First-principles data

* orthorhombic CuFePt(100) slab in Imm2, 4.0 Å film: AM05 net magnetization 1.2 μ_B/atom
* Cs2K2HgSb2 in R-3m, (11-20) surface, 12.2 Å film: DFT-HSE06 γ_surf 0.2 J m-2
* Mo3B2 in P4/mbm, Cu substituting for Mo (12-fold site), 1 in 18: DFT-PBEsol (remark: doubtful) energy of substitution 0.3 eV
* orthorhombic NpPt(010) slab in Cmcm, 10.3 Å film: rMS-RPBEl net magnetization 2.0 μ_B/atom
* rhombohedral GaLa4Zn3(11-20) slab in R-3m, 10.4 Å film: DFT-HSE06 density of states within about 0.2 eV of the Fermi energy 0.681 states/eV per atom
* tetragonal AgSb4Sn5 in I4/mmm: PET-MAD-S 1.6 (machine-learned potential) bulk modulus K 57 GPa
* trigonal CHf2N4 in P-3m1, Bi incorporated on the Hf sublattice (BiHf), 1 in 8: DFT-r2SCAN lattice constant a 3.549 angstrom, lattice constant c 8.088 angstrom, avg. dopant–NN distance (4 neighbors) 2.234 angstrom, per-atom volume change ΔV/V_0 2.562 %
* rhombohedral CaHSbZn in R3m: MS2 (remark: doubtful: it includes the strain energy of another functional's geometry) ΔE_f -0.5 eV per atom